Computed values

1. Fe$_{2}$CoNiB$_{2}$ (Cm, monoclinic): WC magnetization M 0.89 μ_B/atom
2. GaAl$_{2}$As$_{3}$ (Imm2, orthorhombic), under 6 GPa pressure: HSE06@PBE calculated smallest direct gap 2.355 eV
3. ordered Mg$_{0.75}$Hg$_{0.25}$F$_{2}$ (C2/m, monoclinic): GGA-PBEsol (remark: without LO-TO splitting) highest phonon wavenumber at q = 0 (without LO–TO splitting) 494 cm⁻¹
4. gamma-cuprous bromide, (111) biaxial strain, ε$_{∥}$ = +2%, ε$_{⊥}$ = 0: PET-MAD-S 1.6 (machine-learned potential) elastic strain energy 6.525 meV per atom, mean in-plane stress σ$_{∥}$ (positive = tensile) 2.179 GPa
5. HfVS$_{4}$ (P2$_{1}$/c, monoclinic): GGA-PBEsol density of states N(E) averaged over approximately E$_{F}$ ± 0.4 eV 0.440 states/eV per atom, spin polarization around the Fermi energy 70.35 %, maximum site-projected spin moment 0.936 μB
6. NbMoSSe$_{3}$ (P3m1, trigonal): rVV10 density of states N(E) averaged over approximately E$_{F}$ ± 0.2 eV 0.483 states/eV per atom
7. AsPS$_{3}$ (C2/m, monoclinic), in the AsPSe$_{3}$ lattice: PBE+D3(BJ) (remark: without LO-TO splitting) highest phonon wavenumber at q = 0 (without LO–TO splitting) 440 cm⁻¹
8. Pd$_{2}$Au (Cmcm, orthorhombic), under 8 GPa pressure: GGA-PBEsol maximum first-shell bond length around gold 2.786 Å, ΔV/V$_{0}$ -3.653 %
9. WSSe, 2D sheet, -0.75% uniaxial strain along the shortest lattice vector: HSE06 (remark: doubtful: the step to a band edge, which was taken from another method's bands, may not hold here) IP 5.47 eV
10. AgCu2AuSn2 (I4mm): RPBE density of states N(E) averaged over approximately E$_{F}$ ± 0.2 eV 0.315 states/eV per atom
11. ordered Sc$_{0.5}$Al$_{0.5}$N (R$\bar{3}$m, rhombohedral): GGA-PBE a 3.057 Å, cell parameter along the c axis 14.82 Å, theoretical density 4.149 g/cm3, mean NN distance 2.128 Å
12. NbWCo$_{4}$ (P$\bar{6}$m2, hexagonal), +3.6% shear, axes [0001] and [1$\bar{1}$00]: GGA-PBEsol calculated E$_{g}$ 0.00 eV
13. Y6ScGaN8 (C2/m): LDA E$_{form}$ -1.84 eV atom⁻¹
14. SnGeSi$_{12}$ (R3m, rhombohedral): GGA-PBE (remark: doubtful: it includes the strain energy of another functional's geometry) E$_{form}$ 0.06 eV atom⁻¹
15. Ni$_{4}$Au$_{5}$Sn$_{3}$ (P3m1, trigonal): SevenNet-0 (machine-learned potential) (remark: doubtful: it relaxed to a cell whose proportions differ from the given one's by over 8%) E$_{form}$ -0.03 eV atom⁻¹
16. SnReS$_{2}$Te$_{2}$ (Pmn2$_{1}$, orthorhombic): LDA density of states N(E) averaged over approximately E$_{F}$ ± 0.4 eV 0.540 states/eV per atom